LAK on r2SCAN geometries run on amorphous In-Ga-O with In:Ga = 2:1, Ga atom (bonded to 5 O at 1.84 to 2.00 Å), undefected host, quenched structure no. 7 (remark: such values missed their lab check; a learned potential made the glass) finished: quadrupole coupling C_Q of ⁷¹Ga = 8.9 MHz
ωB97M(2) with measured sublimation enthalpies and rev-vdW-DF2's formation energy of the solid run on the reaction Ti(CH3CH(CH3)O)4(g) + 2 SiH4(g) → TiSi2(s) + 3 CH3C(CH3)O(g) + C2H2(g) + CO(g) + 8 H2(g) (remark: the same calculation in ωB97M-V missed its lab check) finished: reaction enthalpy at 298 K = 7.99 eV
RPBE//rev-vdW-DF2 run on surface reaction Mo((CH3)3CN)2Cl2(a) → Mo(CH3C(CH2)(CH3)N)((CH3)3CN)Cl2(a) + H(a) on Mo(110) with a preadsorbed Al density of 14.3 nm⁻², A = 1.75 nm² (remark: an adsorbed state may be short-lived; it may split as it lands) finished: activation barrier from the adsorbed reactant = 1.13 eV
HSE06 on r2SCAN geometries run on amorphous In-Ga-Zn oxide (In:Ga:Zn = 3:2:1), Ga atom (bonded to 5 O; 3.08 Å from the defect) at interstitial H (charge +1; as a hydroxyl; nearest metals Ga at 2.4 Å, Zn at 2.5 Å, Ga at 2.8 Å, Zn at 2.9 Å and Ga at 3.1 Å) (remark: such values missed their lab check; a learned potential made the glass) finished: quadrupole coupling C_Q of ⁷¹Ga = 6.0 MHz
DFT-r2SCAN run on Mo substituting for Ir at the Σ3 (112)[1-10] symmetric tilt grain boundary in CsCl-type IrAl, one solute atom per 0.88 nm² (remark: not checked against measurements) finished: Rice-Wang change in the work of separation per solute atom (negative if embrittling) (solute left where the cleavage finds it) = 0.85 eV, change in the work of separation per area (solute left where the cleavage finds it) = 0.16 J/m², free-surface segregation energy from a substitutional site in bulk IrAl (negative if bound) (solute left where the cleavage finds it) = 1.00 eV
rev-vdW-DF2 run on ZrBr4* → ZrBr3* + Br* over the clean Al-terminated D023-ZrAl3(110) surface (remark: this method missed its lab check) finished: activation barrier from the adsorbed reactant = 0.79 eV, energy of the transition state relative to the gas-phase reactant = -1.74 eV
RPBE//rev-vdW-DF2 run on surface reaction AlI3_ad → AlI2_ad + I_ad on Al-terminated Al3Ta(110) in the presence of 8.6 coadsorbed Cl per nm², A = 1.4 nm² (remark: the layer has a lower arrangement that the search missed; the surface itself rearranges; counts from the reactant's rearranged layer; may include a further rebuilding of the surface; it binds differently on the clean surface) finished: energy of the transition state less that on the clean surface, both relative to the gas = 2.89 eV
r2SCAN+rVV10 run on H-passivated Ge(110) (one H per top Ge atom) in which 8.8 H/nm² have been swapped for Cl, cell area 1.36 nm² finished: mean Bader charge (added Cl bonded to 1 Ge) = -0.50 e, mean Cl-Ge bond length (added Cl bonded to 1 Ge) = 2.144 Å
harmonic transition-state theory on r2SCAN+rVV10//rev-vdW-DF2 run on reaction Cu(iPr-amd)* → Cu(CH3CH(CH2)NC(CH3)NCH(CH3)CH3)* + H* on Al-terminated θ-CuAl2(001) precovered with 2.7 CH3CH(CH2)CH3 per nm², 1.83 nm² cell, iPr-amd: N,N'-diisopropylacetamidinate (remark: the same calculation in rev-vdW-DF2 missed its lab check on clean surfaces' barriers; the surface itself rearranges; counts from the reactant's rearranged layer; the search may have missed a lower arrangement of the layer; may be too fast, as any rise to the separated fragments isn't counted) finished: log10 of the reaction probability per collision from the gas (300 °C, if the layer doesn't block it) = 0.0
PBEsol on HSE06 geometries run on hexagonal La2O3 (No. 164), N_O–Si_La complex, charge +3, spin 1/2, on the O site with 4 La at a mean 2.39 Å, about C1 symmetry, nucleus: O with 1 Si at 1.64 Å and 3 La at 2.43 to 2.59 Å, 2.75 Å from the atom with the most spin finished: isotropic ¹⁷O hyperfine coupling a = -3.81 MHz, axial ¹⁷O hyperfine coupling b (A∥ = a + 2b) = -3.25 MHz, quadrupole coupling eQVzz/h of ¹⁷O = -1.98 MHz, net spin on the atom (in its Voronoi cell) = 0.020 electrons
DFT-HSE06 run on one F atom replacing one O atom in amorphous Ga-Zn oxide (Ga:Zn atomic ratio 1:1), at an O site with original Ga–O bonds of 1.92 and 1.96 Å and Zn–O bonds of 2.00 and 2.21 Å (remark: a learned potential made the glass; not checked against measurements; one site in one model) finished: transition level below conduction band (+1/-1) = -0.30 eV
DD-r2SCAN run on m-HfO2, Sr_Hf–Ta_Hf complex, most stable configuration of each charge state (remark: not checked against measurements) finished: relaxation volume (charge -2, Fermi level at the valence band top) = 13.2 Å³, relaxation volume (charge -2, Fermi level at the conduction band bottom) = 10.7 Å³
rev-vdW-DF2 run on adsorbed CH2N(CH2)CH2 on Pt(111) finished: shortest bond from adsorbate C to surface Pt = 2.11 Å, C-N bond length within the adsorbate = 1.42 Å
rev-vdW-DF2 run on β-phase Si3N4 (0001) surface with areal densities of 6.0 NH2/nm² and 6.0 NH/nm², band of the Mo-N stretch of N bonded to Mo and Si (mixed with the twist of NH2 bonded to two Si; Si-N stretch of N bonded to Mo and Si; one mode per cell) at the reacting site after the step N-MoF5* + N2H4 → N-MoF4(NHNH2)* + HF (earlier: MoF6 binds at N-H and loses F as HF; one surface proton had also moved), simulation cell of 1.5 nm² (remark: not checked against measurements; the product may have lower forms) finished: infrared intensity (per cell, field normal to the surface) = 200 km/mol
rev-vdW-DF2 run on the reaction RhO(EtCp)* → Rh(EtCp)* + O* on Rh(100) (remark: this method missed its lab check; a bond is so stretched that an adsorbate may be little more than its pieces) finished: activation barrier from the adsorbed reactant = 0.37 eV
DD-r2SCAN run on wurtzite GaN, Ca_Ga–P_N complex, μ_tot(q = +1) = 0 μB, μ_tot(q = 0) = 1 μB, q = 0 in a metastable atomic configuration (remark: a lower electronic state was found; such values missed their lab check) finished: vertical emission energy if radiative (electron capture at charge +1) = 0.09 eV, vertical photoionization energy (hole release from charge +1) = 3.61 eV
PBE0-D3(BJ)/SMD//B3LYP-D4 run on Ge–Ge bond rupture on NH2O⁻ attack in aqueous medium (germanium represented by the cluster Ge(OH)3–GeH3), 3 additional explicit water molecules, 1 M etchant, associative mechanism (remark: this method missed its lab check) finished: Gibbs energy of the reactant complex relative to the separated reactants (25 °C) = -9.9 kJ/mol, Gibbs energy of the first transition state relative to the separated reactants (Ge-O forms, 25 °C) = 18.4 kJ/mol, Gibbs energy of the first intermediate relative to the separated reactants (adduct, 25 °C) = 4.3 kJ/mol, Gibbs energy of the second transition state relative to the separated reactants (Ge-Ge breaks, 25 °C) = 75.4 kJ/mol, Gibbs energy of the second intermediate relative to the separated reactants (with the bond broken and a new group on the center, 25 °C) = 60.4 kJ/mol, Gibbs energy of the third transition state relative to the separated reactants (H transfer, 25 °C) = 75.1 kJ/mol
HSE06 (partly with r2SCAN force constants) + T-matrix and Boltzmann transport run on zinc-blende ZnTe, Sb_Zn, defect charge +1, concentration 1e20 cm⁻³, carrier-phonon scattering not included (remark: the same calculation in r2SCAN missed its lab check on dopants that give free carriers; from a small supercell, whose images affect the defect strongly) finished: mean phonon-defect scattering rate from the mass change alone (0.5 THz) = 0.021 ns⁻¹, mean phonon-defect scattering rate from the mass change alone (1 THz) = 0.82 ns⁻¹, mean phonon-defect scattering rate from the mass change alone (1.5 THz) = 14 ns⁻¹, mean phonon-defect scattering rate from the mass change alone (2 THz) = 9.0 ns⁻¹
r2SCAN+rVV10 run on one Si atom on free-standing monolayer h-BN with a four-atom hole (one B and its three neighbours), at the transition state for passing through (remark: bonds of the sheet break open) finished: harmonic wavenumber of the guest with the sheet held still (highest mode) = 422 cm-1, harmonic wavenumber of the guest with the sheet held still (2nd highest mode) = 255 cm-1
LAK on r2SCAN geometries run on amorphous In-Ga-Zn oxide (In:Ga:Zn = 1:2:1), O atom (bonded to 2 In, 1 Ga and 1 Zn; 2.99 Å from the defect) at an O vacancy holding two H (charge 0; as two H on metals; the missing O was bonded to 2 Ga and 1 Zn; nearest metals Zn at 1.7 Å, Ga at 1.9 Å, Ga at 2.1 Å, Ga at 3.1 Å and Zn at 3.3 Å) (remark: such values missed their lab check; a learned potential made the glass) finished: quadrupole coupling C_Q of ¹⁷O = 1.30 MHz
HSE06 ΔSCF on r2SCAN+rVV10 geometries run on α-cristobalite SiO2(101) with 2.4 OSiMe3 and 2.4 OH per nm², surface Si atom (bonded to O and 2 C, and to O of the adsorbate; 1.4 Å below the adsorbate-free surface's top heavy atom) beside reacted SO2 (turned into CH3O2S (with CH3 from the slab, on Si)), coverage 0.61 per nm² (remark: its lab check passed, but had no case like this; one of several forms of this termination; other products may be lower) finished: core-level Si 2p3/2 binding energy (from the vacuum level of the adsorbate-free surface, calibrated to one measured line) = 106.47 eV, core-level Si 2p3/2 binding-energy shift (relative to the substrate's own line) = -1.40 eV
optB88-vdW//rev-vdW-DF2 run on RuCl4* + Al* → AlCl* + RuCl3* on RuAl(110) (mixed Al/Ru termination) (remark: this method puts whole depositions too far uphill) finished: reaction energy (each species adsorbed separately) = 0.00 eV
r2SCAN+rVV10 run on bare Al(111) surface, band of the wag of CH2 bonded to C and Ru (2 modes per cell) at the reacting site after the step Ru(dmbd)(CO)3 → Ru(dmbd)(CO)2* + CO* (dmbd = 2,3-dimethylbutadiene), simulation cell of 1.1 nm² (remark: such values missed their lab check in r2SCAN+rVV10; the product may have lower forms) finished: harmonic wavenumber (intensity-weighted mean) = 959 cm-1, harmonic wavenumber with D in place of H = 740 cm-1
rev-vdW-DF2 run on Si3H8_ad → SiH3SiH2_ad + SiH3_ad on F-precovered TaSi2(10-12) (Si-term., 15.7 F_ad/nm²), A = 1.53 nm² (remark: this method missed its lab check on clean surfaces' barriers; the layer has a lower arrangement that the search missed; the surface itself rearranges; counts from the reactant's rearranged layer; the search may have missed a lower arrangement of the layer; may include a further rebuilding of the surface; no saddle, and the path may rise further) finished: energy of the proposed path's top relative to the gas-phase reactant = 2.14 eV